bare Ru(0001), Sn atom (bonded to 3 Ru of the surface) of reacted SnCl4 (split into Sn (on Ru) and 4 × Cl (on Ru)), coverage 0.99 per nm² / RPBE ΔSCF on r2SCAN+rVV10 geometries (remark: not checked against measurements; other products may be lower) / core-level Sn 3d5/2 binding-energy shift (relative to Sn bonded to 4 Cl in gaseous SnCl4, after adding the adsorbate-free surface's work function): -5.28 eV
H-terminated Si(100)-(2×1) (one H per dimer atom), Sn atom (in Cl3Sn; bonded to 3 Cl, and to Si of the surface) of reacted SnCl4 (split into Cl3Sn (on Si) and Cl (on Si)), areal coverage of 0.85 per square nanometer / r2SCAN ΔSCF on r2SCAN+rVV10 geometries (remark: not checked against measurements; other products may be lower) / core-level Sn 3d5/2 binding-energy shift (relative to Sn bonded to 4 Cl in gaseous SnCl4): -3.39 eV / initial-state part of the Sn 3d5/2 shift (relative to Sn bonded to 4 Cl in gaseous SnCl4): -1.46 eV / final-state (screening) part of the Sn 3d5/2 shift (relative to Sn bonded to 4 Cl in gaseous SnCl4): -1.93 eV
surface-fluorinated rutile SnO2(110) (4.7 F_t and 4.7 F_br per nm²), surface Sn atom (bonded to 4 O and 2 F; 2.1 Å below the surface's top heavy atom; one of 6 alike) / HSE06 ΔSCF on r2SCAN+rVV10 geometries (remark: its lab check passed, but had no case like this) / core-level Sn 3d5/2 binding-energy shift (relative to the substrate's own line): 0.67 eV
α-cristobalite SiO2(101) with 4.9 single silanols per nm², Sn atom (in C4H13N2Sn; bonded to H and 2 N, and to O of the surface) of the adsorbed product of the step O-Sn(NMe2)3* → O-SnH(NMe2)2* + MeN=CH2 (earlier: Sn(NMe2)4 binds at O-H and loses NMe2 as HNMe2), coverage 0.61 per nm² / HSE06 ΔSCF on r2SCAN+rVV10 geometries (remark: not checked against measurements; the product may have lower forms) / core-level Sn 3d5/2 binding-energy shift (relative to Sn bonded to 4 N in gaseous Sn(NMe2)4): 1.64 eV